DFT results

According to DFT-PBEsol, intermetallic CoAg4Sn (C2/m, monoclinic) has a lowest zone-center optical phonon frequency (negative if imaginary) of 61.12 1/cm.